compound	space group	method	result
AgSn2	I4/mcm	r2SCAN	density of states at the Fermi energy including spin-orbit interaction 0.39 per eV per atom
calcium zinc bismuth nitride (Ca2ZnBiN)	P4/mmm, No. 123	r2SCAN	absorption cross section per particle volume (C_abs/V) for a small sphere immersed in water, 400 to 700 nm 9.5 μm²/μm³; absorption cross section per particle volume (C_abs/V) for a small sphere immersed in water, 700 to 1350 nm 6.7 μm²/μm³
magnesium rhodium palladium boride (MgRh2PdB)	P4/mmm, No. 123	r2SCAN	mean Mg Bader volume 5.8 Å3; mean Rh Bader volume 19.2 Å3; mean Pd Bader volume 18.7 Å3; mean B Bader volume 6.1 Å3
strontium bismuth sulfide (SrBiS3)	P212121, No. 19	r²SCAN+rVV10	mean Sr Bader volume 18.4 Å3; mean Bi Bader volume 22.9 Å3; mean S Bader volume 27.9 Å3
Ge2Nb3Ru3Si	P31m, No. 157	r2SCAN	average Bader charge of Nb 1.24 e; average Bader charge of Ru -0.76 e; average Bader charge of Ge -0.82 e; average Bader charge of Si 0.18 e
Zr6Pt7Ga16	Fm-3m	r2SCAN	ΔEf -0.73 eV/atom
cesium gadolinium selenide (CsGdSe4)	P4/nbm, No. 125	r²SCAN+rVV10	electric field gradient Vzz at Cs -10.0 ×10²¹ V/m²; asymmetry parameter η of the Cs EFG tensor 0.00; Cs NQCC (absolute value) 0.833 MHz; maximum cesium nuclear quadrupole resonance (NQR) frequency 0.178 MHz; electric field gradient Vzz at Gd 3.26 ×10²¹ V/m²; asymmetry parameter η of the Gd EFG tensor 0.00
Ca6PdSb2	P-62m	r²SCAN+rVV10	average Bader charge of Ca 1.29 e; average Bader charge of Pd -3.22 e; average Bader charge of Sb -2.25 e